compound, space group, functional, remark, mean Hg-site bond distance (CN = 4) [Å]
HgGaS2, P-6m2, PBE+D3(BJ), doubtful, 2.573
ordered Hg₀.₃₇₅Zn₀.₆₂₅O, Pm, DFT-PBE, -, 2.288
MgHg5S6, Cm, DFT-PBE, -, 2.590